Calculated properties

Formula	Symmetry	Case	Method	Remark	Result
wurtzite gallium mononitride	P63mc	Ca_Ga–P_N, spin magnetic moments of 0 and 1 μB in charge states +1 and 0, respectively, metastable in charge state +1	HISS	it has rearranged away from the named sites; a lower electronic state was found; one vibration describes it poorly; such values missed their lab check	S_HR in charge state +1, from the geometry of charge state 0 40; effective vibrational energy ħΩ of the charge +1 state along the +1/0 configuration coordinate 35 meV; S_HR in charge state 0, from the geometry of charge state +1 110; effective vibrational energy ħΩ of the charge 0 state along the +1/0 configuration coordinate 27 meV
4H-carborundum	P63mc	vanadium substitutional on Si neighboring interstitial H, at the h site of Si, total magnetic moment 2 μ_B for q = 0 and 1 μ_B for q = -1, metastable configuration for q = 0	hybrid DFT (HSE06)	a lower electronic state was found; one vibration describes it poorly; such values missed their lab check	S_HR in charge state 0, from the geometry of charge state -1 19; effective vibrational energy ħΩ of the charge 0 state along the 0/-1 configuration coordinate 86 meV; S_HR in charge state -1, from the geometry of charge state 0 16; effective vibrational energy ħΩ of the charge -1 state along the 0/-1 configuration coordinate 91 meV
wurtzite aluminium nitride	-	point defect C_Al, overall spin moment 0 μB when the defect charge is +1, 1 μB when it is 0	HISS	one vibration describes it poorly; from an extrapolated curve; such values missed their lab check	S_HR in charge state 0, from the geometry of charge state +1 71
quartz (silicon(IV) oxide)	P3221	V_O–H_i, spin magnetic moments of 1 and 0 μB in charge states 0 and -1, respectively, metastable in charge state 0	hybrid DFT (HSE06)	one charge is never the lowest (negative U); one vibration describes it poorly; such values missed their lab check	S_HR in charge state 0, from the geometry of charge state -1 63; effective vibrational energy ħΩ of the charge 0 state along the 0/-1 configuration coordinate 31 meV; S_HR in charge state -1, from the geometry of charge state 0 62; effective vibrational energy ħΩ of the charge -1 state along the 0/-1 configuration coordinate 39 meV; emission FWHM at 0 K for hole capture in charge state -1 0.54 eV